Within rev-vdW-DF2, H8N2IBr in P4mm is found to have a Hill shear modulus of 8.59 GPa, a Young's modulus (Voigt–Reuss–Hill average) of 21.04 GPa, an enthalpy of mixing ΔH_mix from the P4/nmm end members H4NI and H4NBr of 3.962 meV per atom and a Poisson's ratio from the Hill-averaged bulk and shear moduli of 0.225.